Within r²SCAN+rVV10, the reaction O-H* + Mo(PhEt)2 → O-Mo(PhEt)(PhEt·H)* (Mo(PhEt)2 = bis(ethylbenzene)molybdenum) at a full inhibitor layer of acetic acid (bound by AcOH + OH* → C2H3O2* + H2O; 3.4 per nm²) on a-SiO₂ (4.1 OH/nm²) (1.45 nm² cell) (remark: a spectator ligand has slipped on or left its metal; one patch of a glass that a learned potential made; the slab has a lower form) is found to have a partial charge of the reacting O atom at the transition state from Bader analysis of -1.48 e, a partial charge of the reacting H atom at the transition state from Bader analysis of 0.09 e, a partial charge of the reacting Mo atom at the transition state from Bader analysis of 1.32 e and a partial charge of the reacting C atom at the transition state from Bader analysis of -0.11 e.